- an As dangling bond (backed by two Ga and one In) near the interface of Al2O3 on In0.5Ga0.5As(110), 0.6 Å into the In0.5Ga0.5As from interface 1, the upper (110) face of In0.5Ga0.5As against Al2O3: TASK (remark: one site in one model; one charge is only metastable; the defect moves or rebonds away from this site; a charge may be bound only by the small cell; the same calculation in HSE06 failed its lab check on Si and SiC) (0/-1) charge transition level above the VBM of In0.5Ga0.5As -0.17 eV